DFT results

Formula	System	Functional	Remark	Passivation reaction energy (negative if exothermic) exchanging atoms with H2 molecules (Fermi level at mid-gap of amorphous InGaZnO4) [eV]
V_O–2H complex near the a-SiO2/a-InGaZnO4 interface in model 2	1.7 Å into the amorphous SiO2 from interface 1	HSE	one site in one model; includes a wider rearrangement of the stack; the passivant doesn't stay bonded at the defect; an unsure charge correction; its depth differs with its charge; not checked against measurements	-4.16